Simulation summary

W (Im-3m), interstitial P, under 1 bar of P2, if no compound forms by RPBE on rescaled r2SCAN geometries (remark: not checked against measurements) -> common logarithm of the equilibrium P-to-host atom ratio in solid solution at 100 °C -70.0, common logarithm of the equilibrium P-to-host atom ratio in solid solution at 400 °C -40.9, common logarithm of the equilibrium P-to-host atom ratio in solid solution at 800 °C -27.3
AlNi (Pm-3m, #221), P_i, PH3 and H2 partial pressures of 1 bar each, compound formation neglected by r2SCAN+rVV10 on rescaled r2SCAN geometries (remark: not checked against measurements) -> common logarithm of the equilibrium P-to-host atom ratio in solid solution at 100 °C -54.0, common logarithm of the equilibrium P-to-host atom ratio in solid solution at 400 °C -29.2, common logarithm of the equilibrium P-to-host atom ratio in solid solution at 800 °C -17.6
Al2Cu (I4/mcm, #140), P_i, 1 bar P2 atmosphere, in the absence of compound formation by RPBE on rescaled r2SCAN geometries (remark: not checked against measurements) -> common logarithm of the equilibrium P-to-host atom ratio in solid solution at 100 °C -7.6, common logarithm of the equilibrium P-to-host atom ratio in solid solution at 400 °C -6.2, common logarithm of the equilibrium P-to-host atom ratio in solid solution at 800 °C -5.4